| crystal | space group | theory | computed band gap [eV] |
|---|---|---|---|
| CaC$_{2}$ | I4/mmm | r2SCAN+rVV10 | 1.55 |